Simulation summary

PBE0-D3(BJ)/SMD//B3LYP-D4 gives the aqueous cleavage of the Ti-O bond of Ti(OH)3-OTi(OH)3 (a cluster model of TiO2) by HF2⁻ with NH4⁺ (3 further explicit waters, etchant at 1 mol/L, its parts already together, a path on which the metal first binds the new group) (remark: this method missed its lab check; includes the metal's uptake of water; the metal may hold too few waters; forms with a further bridge, which can be much lower, were left out) a ΔG of INT3 vs. separated reactants (bond intact, new ligand other than H2O on the metal, 25 °C) of -27.9 kJ/mol, a relative Gibbs energy of TS4 (Ti-O bond breaking, 25 °C, separated reactants set to zero) of -0.6 kJ/mol and a relative free energy of the product complex (PC) at 25 °C, with the sum of the isolated reactants set to zero of -12.7 kJ/mol.
PBE0-D3(BJ)/SMD//B3LYP-D4 gives the silicon nitride wet-etch step in which aqueous HF with H3PO4 breaks the Si-N bond of the model cluster Si(NH2)(OH)2-NH2 (with 3 extra water molecules treated explicitly, 1 mol L⁻¹ preassembled etchant, via an associative pathway) (remark: this method missed its lab check) a G_rel of the 3rd intermediate (adduct, T = 25 °C, zero at isolated reactants) of -84.9 kJ/mol, a relative Gibbs energy of TS4 (Si-N bond breaking, 25 °C, separated reactants set to zero) of -38.8 kJ/mol and a relative free energy of the product complex (PC) at 25 °C, with the sum of the isolated reactants set to zero of -113.5 kJ/mol.
ωB97M-V/SMD//B3LYP-D4 gives the aqueous cleavage of the Si-N bond of Si(NH2)2F-N(SiH3)2 (a cluster model of silicon nitride) by HO2⁻ (keeping its O-O bond) (3 further explicit waters, etchant at 1 mol/L, associative path) (remark: this method missed its lab check) a G_rel of the 3rd intermediate (adduct, T = 25 °C, zero at isolated reactants) of -35.4 kJ/mol, a Gibbs free energy of the fourth transition state (H transfer) relative to the separated reactants at 25 °C of -13.7 kJ/mol, a Gibbs free energy of the fourth intermediate (adduct) relative to the separated reactants at 25 °C of -14.1 kJ/mol, a Gibbs free energy of the 5th TS referenced to reactants at infinite separation, Si–N bond cleavage and H transfer, T = 25 °C of 40.9 kJ/mol and a relative free energy of the product complex (PC) at 25 °C, with the sum of the isolated reactants set to zero of -30.0 kJ/mol.
ωB97M-V/C-PCM//B3LYP-D4 gives the aqueous cleavage of the Si-O bond of SiF3-OTi(OH)3 (a cluster model of a silicate of Ti) by water (helped by H3PO4) (3 further explicit waters, etchant at 1 mol/L, associative path) (remark: this method missed its lab check; includes the metal's uptake of water; the metal may hold too few waters; forms with a further bridge, which can be much lower, were left out) a G_rel of the 3rd intermediate (adduct, T = 25 °C, zero at isolated reactants) of 6.9 kJ/mol, a TS4 free energy referenced to the infinitely separated reactants (Si–O bond rupture and H transfer, 25 °C) of 39.7 kJ/mol and a relative free energy of the product complex (PC) at 25 °C, with the sum of the isolated reactants set to zero of 22.3 kJ/mol.